Simulation summary

With r²SCAN, we obtain for a (010) thin film of Ru2LaB2 (film thickness ~9 Å) a theoretical energy band gap of 0.00 eV.